F on O's site in amorphous InGaZnO4 (cooled at 270 K/ps), charge +1, as a fluoride ion, with F bonded to Zn at 2.00 Å, In at 2.03 Å by DFT (r2SCAN) (remark: a learned potential made the glass) -> highest defect-mode frequency in the harmonic, fixed-host approximation 507 cm⁻¹, atoms-in-molecules (AIM) charge on that fluorine atom -0.78 e
single Cl-for-O substitution in an amorphous oxide with cation composition In:Ga:Zn = 2:3:1, charge +1, as a chloride ion, with Cl bonded to Ga at 2.28 Å, In at 2.41 Å by DFT (r2SCAN) (remark: a learned potential made the glass) -> highest defect-mode frequency in the harmonic, fixed-host approximation 312 cm⁻¹, atoms-in-molecules (AIM) charge on that chlorine atom -0.61 e
interstitial oxygen in amorphous gallium zinc oxide (Ga:Zn = 1:2), charge -2, as an oxide ion, with O bonded to Zn at 1.92 Å, Zn at 1.92 Å, Zn at 1.95 Å, Zn at 2.09 Å by DFT (r2SCAN) (remark: a learned potential made the glass) -> highest defect-mode frequency in the harmonic, fixed-host approximation 544 cm⁻¹, atoms-in-molecules (AIM) charge on that oxygen atom -1.29 e